Computed values

AgGaSiSe4 in I-4 was studied in r²SCAN+rVV10, where its B$_0$ equals 41 GPa.

Sn$_2$Ca$_5$N$_6$ in C2/m, monoclinic was studied in r2SCAN meta-GGA, where its calculated direct band gap equals 1.75 eV and its calculated E$_g$^SOC equals 1.75 eV.

Within r2SCAN meta-GGA, Hf$_3$O$_3$N$_2$ in Cm, monoclinic is found to have an elastic stiffness C11 of 338 GPa, an elastic stiffness C12 of 156 GPa, an elastic stiffness C13 of 98.5 GPa, an elastic stiffness C22 of 328 GPa, an elastic stiffness C23 of 132 GPa and an elastic stiffness C33 of 320 GPa.

Within r²SCAN+U, Mo$_4$O$_{11}$ in P1, triclinic is found to have a formation energy of -1.93 eV/atom. Measurements on Mo4O11 (phase not stated) find a formation enthalpy of -2807 kJ/mol.

Within r2SCAN meta-GGA, SrPt2InGe in P21/m is found to have a CIELAB lightness of 82, an a* value of -6, a CIE b* of 10 and a CIE 1976 a,b chroma of 12.

Within r2SCAN meta-GGA, HoDyNa$_2$S$_4$ in P2/m, monoclinic is found to have a V/N of 22.4 Å³ per atom.

Ag2InGaSe4 in I-4 was studied in r²SCAN+rVV10, where its m* of holes parallel to the (001) plane equals 0.86 m₀ and its c-axis hole mass m$_h$,c equals 0.40 m₀.

Sn$_5$Rh$_3$Ce$_2$ in Cmc2$_1$, orthorhombic was studied in r2SCAN meta-GGA, where its 5d-projected electron count per Ce site in the occupied bands equals 2.3, its band center ε_5d − E$_F$ of occupied Ce states equals -2.60 eV, its 4f-projected electron count per Ce site in the occupied bands equals 1.1, its band center ε_4f − E$_F$ of occupied Ce states equals -0.40 eV, its 4d-projected electron count per Rh site in the occupied bands equals 8.4 and its band center ε_4d − E$_F$ of occupied Rh states equals -2.44 eV.

Within r2SCAN meta-GGA, Ni$_5$Sc$_2$As$_3$ in Cmc2$_1$, orthorhombic is found to have a 4p-projected electron count per As site in the occupied bands of 3.9 and a band center ε_4p − E$_F$ of occupied As states of -4.78 eV.

Within r2SCAN meta-GGA, Co$_3$Fe$_2$ in C2/m, monoclinic is found to have an absorptive part of the interband relative permittivity at 3 eV of 17 and an absorptive part of the interband relative permittivity at 5 eV of 5.1.

Within r2SCAN meta-GGA, La3Ni2Ga4 in C2/m is found to have an unscreened Drude plasma frequency ħω_p of 2.49 eV, a minimum principal-axis bare plasma energy ħω_p,min of 1.79 eV, a first (lowest) plasmon energy of 13.08 eV, a Q$_{LSP}$ (−ε′/ε″) at 633 nm of 0.05, a fraction of incident sunlight absorbed by an opaque specimen of 43 % and a T$_{vis}$ of a 10 nm film of 25 %.

Sn$_2$MnRbBr$_8$ in P-1, triclinic was studied in r²SCAN+U+rVV10, where its average volume of rubidium atoms by Bader partitioning equals 29.5 Å^3, its average volume of manganese atoms by Bader partitioning equals 11.7 Å^3, its average volume of tin atoms by Bader partitioning equals 26.1 Å^3 and its average volume of bromine atoms by Bader partitioning equals 36.8 Å^3.

Within r2SCAN meta-GGA, CuNa$_3$H$_4$ in Pmn2$_1$, orthorhombic is found to have a 3d-projected electron count per Cu site in the occupied bands of 9.8, an occupied Cu 3d band centre relative to the VBM of -1.63 eV, a 1s-projected electron count per H site in the occupied bands of 1.5 and an occupied H 1s band centre relative to the VBM of -3.14 eV.

C$_{15}$H$_9$F$_5$N$_2$O$_2$SSe in P-1, triclinic was studied in r²SCAN+rVV10, where its calculated direct band gap equals 2.01 eV.

Within r²SCAN + spin-orbit coupling, MgCd2Te3 in Cc is found to have a r2SCAN band gap with spin-orbit coupling of 1.58 eV.

Ba$_2$VO$_9$P$_2$ in C2/c, monoclinic was studied in r²SCAN+U, where its average partial charge on barium by Bader partitioning equals 1.70 e, its average partial charge on vanadium by Bader partitioning equals 2.17 e, its average partial charge on phosphorus by Bader partitioning equals 3.86 e and its average partial charge on oxygen by Bader partitioning equals -1.48 e.